| crystal | space group | case | experiment | theory | remark | VBM depth below vacuum [eV] |
|---|---|---|---|---|---|---|
| layered hexagonal AlN | No. 194 | (10-10) surface, 5.7 Å thick layer | AlN (P63mc): ionisation energy = 9.5 eV (air-exposed epitaxial film, unchanged after sputter and anneal, synchrotron ARUPS) | DFT (PBE) | - | 5.05 |
| CdSe2O5 | No. 15 | (001) surface, 7.8 Å thick layer | - | DFT (PBEsol) | - | 6.60 |
| Ag4GeCS6 | No. 8 | (010) surface, 17.7 Å thick layer | - | DFT (PBE) | - | 5.53 |
| cubic AlAs | - | (110) surface, 6.1 Å thick layer | AlAs (F-43m): ionisation energy = 6 eV | DFT (PBEsol) | - | 5.42 |
| InGaZnO4 | R3m | (11-20) surface, 8.3 Å film | - | TPSS | - | 6.03 |
| fluorite CdF2 | Fm-3m | (111) surface, 15.9 Å film | CdF2 (Fm-3m): ionisation energy = 11.7 eV (photoemission threshold, Ar-sputtered and annealed surface, UPS) | PBE0@PBE | - | 10.39 |
| CdZnO2 | No. 160 | (11-20) surface, 6.9 Å thick layer | - | PBE+D3(BJ) | - | 5.75 |
| In2GaP2As | No. 44 | (010) surface, 18.3 Å thick layer | - | DFT (r2SCAN) | - | 5.17 |
| Bi2OS2 | No. 129 | sheet, 1L nanosheet | - | DFT (LDA) | - | 5.27 |
| Cd3SSe2 | No. 119 | (100) surface, 6.5 Å thick layer | - | DFT (r2SCAN) | - | 5.91 |
| NaAuTe | No. 194 | (11-20) surface, 7.1 Å thick layer | - | HSEsol | - | 5.68 |
| WMo2S4Se2 | No. 8 | sheet, 2 monolayers | - | PBE+D3(BJ) | doubtful | 5.14 |
| β-Ga2O3 | No. 12 | (100) surface, 12.1 Å thick layer | - | PBE0@PBE | - | 8.79 |
| YScN2 | No. 123 | (110) surface, 4.7 Å thick layer | - | AM05 | - | 2.46 |
| SnBiSbTe4 | No. 160 | sheet, 1L nanosheet | - | rev-vdW-DF2 | - | 5.17 |
| AgGaSbCl | No. 160 | (11-20) surface, 4.4 Å thick layer | - | DFT (LDA) | - | 5.63 |